Calculated properties

formula  space group  theory  remark  net magnetic moment μ [μ_B/atom]
Pb2TiGeO6  #107  hybrid DFT (HSE06)  -  0.0
ScCuSi  #63  DFT (r2SCAN)  -  0.0
RbF3  #166  DFT (r2SCAN)  -  0.0
La6WO12  #148  DFT (r2SCAN)  -  0.0
α-glycine (C2H5O2N)  -  r2SCAN+D4  -  0.0
Y2Tl2C  P-3m1  r2SCAN+rVV10  -  0.0
NaPb3SbS5  P1  r2SCAN+rVV10  -  0.0
NaScS2  #160  r2SCAN+rVV10  -  0.0
Ca2Ti2P2H  #139  r2SCAN+rVV10  -  0.0
InAlI4  #88  r2SCAN+rVV10  -  0.0
BiAuO2  #15  DFT (r2SCAN)  -  0.0
ZnAl2GeN4  #121  r2SCAN+rVV10  -  0.0
SnO  #29  optB86b-vdW  -  0.0
LiGaO2  #122  hybrid DFT (HSE06)  -  0.0
CaBiI  #11  optB88-vdW  -  0.0
LiRhSn4  #140  DFT (r2SCAN)  -  0.0
LiCo2AlO4  #7  r2SCAN+U  -  0.0
K2LaBrF4  P4/mmm  DFT-PBEsol  -  0.0
GaAlO3  #155  hybrid DFT (HSE06)  -  0.0
AgAuBr2  #12  vdW-DF-cx  -  0.0
PuIr2B2C  #139  DFT (r2SCAN)  the magnetic order is undecided  0.8
Mn2PtAu  #123  DFT-PBE  -  0.0
NaSr2SbO  Pmma  DFT (r2SCAN)  -  0.0
In3AsTe2Br2  #156  DFT (r2SCAN)  -  0.0
CsOsCl3  #194  DFT (r2SCAN)  -  0.0
La2Si6O15  P63/m  DFT (r2SCAN)  -  0.0
TaO(PO4)  #85  DFT (r2SCAN)  -  0.0
Sn2WO6  #143  r2SCAN+rVV10  -  0.0
CsInO2  #194  DFT (r2SCAN)  -  0.0
KGaSn2O6  C2/m  DFT (r2SCAN)  -  0.0
Cs2LuF5  #38  PBE0  -  0.0
ZnBeSi2O6  #148  r2SCAN+rVV10  -  0.0